First-principles data

According to HSE06@PBE, silver replacing cadmium in brucite-type H2CdO2 (16.7% Ag) has a theoretical energy of the lowest unoccupied state relative to the highest occupied state of 2.011 eV, a total spin magnetic moment of the cell of 1 μB and a largest atomic spin magnetic moment of 0.453 μB.
According to r2SCAN, cadmium replacing indium (next to 3 As and 1 Sb) in In2AlSb2As [P3m1, no. 156] (12.5% Cd) has a theoretical energy of the lowest unoccupied state relative to the highest occupied state of 0.000 eV.
According to PBEsol, KCd4P3 [R-3m, no. 166] (under -3% of biaxial strain in the (0001) plane) has a theoretical energy of the lowest unoccupied state relative to the highest occupied state of 0.023 eV.
At the GFN1-xTB (tight binding) level, phosphorus replacing silicon (site 5 of 8) in SnGe3Si8 [P3m1, no. 156] (1 in 24) shows a theoretical energy of the lowest unoccupied state relative to the highest occupied state of 0.000 eV.
According to r2SCAN+rVV10, antimony replacing sulfur (site 2 of 2) in molybdenum sulfide selenide [P-3m1, no. 164] (1 in 12) has a theoretical energy of the lowest unoccupied state relative to the highest occupied state of 0.000 eV.
According to LDA, a neutral oxygen vacancy in a sheet of thallous oxide (36-atom cell) has a theoretical energy of the lowest unoccupied state relative to the highest occupied state of 0.000 eV.
At the HSE03 level, Li2CuMoWO8 [P1, no. 1] shows a theoretical energy of the lowest unoccupied state relative to the highest occupied state of 3.012 eV and a largest atomic spin magnetic moment of 0.760 μB.
According to GFN1-xTB (tight binding), an ultrathin sheet of titanium diselenide has a theoretical energy of the lowest unoccupied state relative to the highest occupied state of 0.024 eV.
At the PBEsol level, a neutral germanium vacancy (next to 1 Ge and 3 Si) in Ge3Si [P63mc, no. 186] (32-atom cell) shows a theoretical energy of the lowest unoccupied state relative to the highest occupied state of 0.000 eV.
At the PW91 level, chalcopyrite copper gallium selenide shows a theoretical energy of the lowest unoccupied state relative to the highest occupied state of 0.163 eV.
According to LDA, a neutral nitrogen vacancy (next to 4 Sc and 2 Y) in ScYN2 [P4/mmm, no. 123] (32-atom cell) has a theoretical energy of the lowest unoccupied state relative to the highest occupied state of 0.000 eV.
At the PBE+D3 level, antimony replacing lead (site 1 of 5) in Zn3Pb5O8 [P4mm, no. 99] (1 in 10) shows a theoretical energy of the lowest unoccupied state relative to the highest occupied state of 0.000 eV.
According to GFN1-xTB (tight binding), Ge3C [Cm] has a theoretical energy of the lowest unoccupied state relative to the highest occupied state of 0.000 eV.
At the PBEsol level, a neutral cadmium-on-zinc antisite (site 2 of 4) in CdZn2O3 [Cm, no. 8] (36-atom cell) shows a theoretical energy of the lowest unoccupied state relative to the highest occupied state of 0.109 eV and a theoretical maximum gap around the Fermi energy of 0.267 eV.
According to r2SCANh, a neutral phosphorus self-interstitial in Al2PAs [R3m, no. 160] (under +1.2% of biaxial strain in the (0001) plane ({111} on the underlying cubic axes), 28-atom cell) has a theoretical energy of the lowest unoccupied state relative to the highest occupied state of 0.817 eV, a total spin magnetic moment of the cell of 0.999 μB and a largest atomic spin magnetic moment of 0.175 μB.
According to LDA, iron replacing molybdenum in molybdenite (molybdenum disulphide) [P63/mmc, no. 194] (1 in 8) (remark: doubtful) has a theoretical energy of the lowest unoccupied state relative to the highest occupied state of 0.016 eV.
At the LDA level, silicon replacing gallium (site 5 of 8) in Ga8Se5S3 [P3m1, no. 156] (4.17% Si) shows a theoretical energy of the lowest unoccupied state relative to the highest occupied state of 0.000 eV.
According to PBE, a neutral Cu-on-Hg antisite in stannite Cu2HgSiTe4 [I-42m] (32-atom cell) has a theoretical energy of the lowest unoccupied state relative to the highest occupied state of 0.000 eV.
According to PBEsol, Ge substituting for P in Al2NP [P3m1] (1 in 9) has a theoretical energy of the lowest unoccupied state relative to the highest occupied state of 0.000 eV.
At the PBE level, a neutral indium vacancy in InAlN2 [I-42d, no. 122] (32-atom cell) shows a theoretical energy of the lowest unoccupied state relative to the highest occupied state of 0.000 eV.
At the PBEsol level, a neutral indium vacancy (site 1 of 3) in InGaN2 [P3m1, no. 156] (36-atom cell) shows a theoretical energy of the lowest unoccupied state relative to the highest occupied state of 0.000 eV.
According to PBEsol, aluminum replacing tin in BeSnAs2 [R3m, no. 160] (1 in 7) has a theoretical energy of the lowest unoccupied state relative to the highest occupied state of 0.000 eV.
According to HSE06, gallium replacing lead in tetragonal PTO [P4mm, no. 99] (12.5% Ga) has a theoretical energy of the lowest unoccupied state relative to the highest occupied state of 1.558 eV, a total spin magnetic moment of the cell of 1 μB and a largest atomic spin magnetic moment of 0.421 μB.
At the HSE06 level, a neutral oxygen vacancy (4-fold site) in LaBi2FeO6 [R3, no. 146] (30-atom cell) shows a theoretical energy of the lowest unoccupied state relative to the highest occupied state of 0.435 eV, a total spin magnetic moment of the cell of 13 μB and a largest atomic spin magnetic moment of 3.899 μB.
At the PBEsol level, TlAlPAs [P3m1] shows a theoretical energy of the lowest unoccupied state relative to the highest occupied state of 0.000 eV and a theoretical maximum gap around the Fermi energy of 0.402 eV.
According to PBE0@PBE, a neutral Cd interstitial in zinc-blende CdTe [F-43m] (32-atom cell) has a theoretical energy of the lowest unoccupied state relative to the highest occupied state of 0.943 eV.
At the PBE level, a neutral In-on-Cu antisite in chalcopyrite CuInSe2 [I-42d] (32-atom cell) shows a theoretical energy of the lowest unoccupied state relative to the highest occupied state of 0.000 eV.
According to PBEsol, a neutral zinc self-interstitial in Mg3ZnS4 [Pm-3m, no. 221] (32-atom cell) has a theoretical energy of the lowest unoccupied state relative to the highest occupied state of 0.020 eV.
According to PBE+D3(BJ), a neutral tungsten vacancy in WMoS2Se2 [P-6m2, no. 187] (24-atom cell) (remark: doubtful: the moment doesn't fit the electron count, so bands are partly filled on this k-mesh) has a theoretical energy of the lowest unoccupied state relative to the highest occupied state of 0.000 eV.
According to PBE0@PBE, N substituting for O in alpha-quartz GeO2 [P3121] (1 in 18) has a theoretical energy of the lowest unoccupied state relative to the highest occupied state of 3.903 eV, a total spin magnetic moment of the cell of 1 μB and a largest atomic spin magnetic moment of 0.309 μB.
According to PBE, a neutral As vacancy in NaZnAs [P4/nmm] (24-atom cell) has a theoretical energy of the lowest unoccupied state relative to the highest occupied state of 0.000 eV.
At the r2SCAN level, neutral interstitial lithium in beta-tin(IV) nitride [P63/m, no. 176] (28-atom cell) shows a theoretical energy of the lowest unoccupied state relative to the highest occupied state of 0.000 eV.